rhombohedral GeRu$_{3}$S$_{2}$Sn in R$\bar{3}$m was studied in r²SCAN (remark: the magnetic order is undecided), where its net magnetic moment μ equals 0.0 μ_B/atom.
orthorhombic AlBaH$_{5}$ in Pna2$_{1}$ (gap: G0W0, wavelength: 589, thickness: 500) was studied in G0W0 from r2SCAN, where its theoretical target G0W0 bandgap for the scissors-shifted spectrum equals 4.72 eV.
NaCaScF6 in P-3 was studied in r²SCAN, where its ΔE$_{f}$ equals -4.0 eV per atom.
Within r²SCAN, cubic BGd$_{3}$Hg in Pm$\bar{3}$m is found to have a net magnetic moment μ of 4.6 μ_B/atom.
Within r²SCAN, triclinic Ca$_{2}$O$_{6}$ReTc in P$\bar{1}$ is found to have a theoretical energy gap of 0.8 eV.
EuVHO2 in P4/mmm was studied in r²SCAN, where its rigidity modulus equals 95 GPa and its elastic modulus equals 235 GPa.
Within PBE, tetragonal BiH$_{2}$U$_{2}$ in I4/mmm is found to have a volumetric mass density of 13.16 g/cc, a formation energy ΔE$_{cp}$ relative to the most competing phases of -11 meV per atom, a cohesive energy (E$_{coh}$) of 4.08 eV per atom and a density of states at the Fermi energy of 1.18 per eV per atom.
LuPtSn in P-62m was studied in PBEsol, where its volumetric mass density equals 13.28 g/cc and its density of states at the Fermi energy equals 0.33 per eV per atom.
GaI3 in Cmcm was studied in r2SCAN+D4, where its net magnetic moment μ equals 0.0 μ_B/atom.
Within r²SCAN, tetragonal H$_{3}$Mn$_{2}$NaO in I$\bar{4}$m2 is found to have a maximum local magnetic moment of 3.54 Bohr magnetons, a saturation magnetization of 0.00 T and an E(lowest non-FM order) − E(FM) of -226.1 meV per magnetic atom.
monoclinic F$_{7}$HgY$_{2}$ in C2/m was studied in PBE, where its net magnetic moment μ equals 0.0 μ_B/atom.
rhombohedral F$_{6}$NiPo in R$\bar{3}$ was studied in r2SCAN+U, where its volumetric mass density equals 5.50 g/cc and its formation energy ΔE$_{cp}$ relative to the most competing phases equals 38 meV per atom.
tetragonal MgSe in P4$_{2}$/mnm was studied in r2SCAN+rVV10, where its ΔE$_{f}$ equals -1.4 eV per atom. As measured, MgSe (NaCl type (B1), Fm-3m) has a formation enthalpy of -272 kJ/mol, or -1.41 eV/atom (298 K).
antiferroelectric CNNa was studied in PBE, where its volumetric mass density equals 1.63 g/cc, its formation energy ΔE$_{cp}$ relative to the most competing phases equals 193 meV per atom and its cohesive energy (E$_{coh}$) equals 4.92 eV per atom. As measured, CNNa (Fm-3m) has a density of 1.6 g/cm³ (298 K).
Within HSE06, Pb3ZnSi5O14 in P321 is found to have a theoretical minimum direct band gap of 4.50 eV, a theoretical band gap in the presence of spin-orbit coupling of 4.02 eV, a volumetric mass density of 5.93 g/cc and a formation energy ΔE$_{cp}$ relative to the most competing phases of 79 meV per atom.
triclinic Ba$_{2}$Na$_{3}$Se$_{8}$V$_{2}$ in P1 was studied in r²SCAN, where its volume equals 30 Å³ per atom.